Computed values

Within EAM (force field), TaW in Cmmm (-3% uniaxial strain along [010]) is found to have a lowest Γ-point phonon frequency excluding acoustic modes (imaginary reported as negative) of 103.8 cm-1. Within DFT (PBE), GeSi5N8 in I-4 is found to have a lowest Γ-point phonon frequency excluding acoustic modes (imaginary reported as negative) of 219.7 cm-1 and an average high-frequency dielectric constant of 4.879. ordered CGe2.5Si2.5 in Pm was studied in GFN1-xTB (tight binding) (remark: doubtful: it relaxed to a cell whose proportions differ from the given one's by over 8%), where its lowest Γ-point phonon frequency excluding acoustic modes (imaginary reported as negative) equals 49.29 cm-1. AgCsO in I4/mmm (-2% biaxial strain in the (001) plane) was studied in PET-MAD-S 1.6 (machine-learned potential), where its lowest Γ-point phonon frequency excluding acoustic modes (imaginary reported as negative) equals 29.69 cm-1.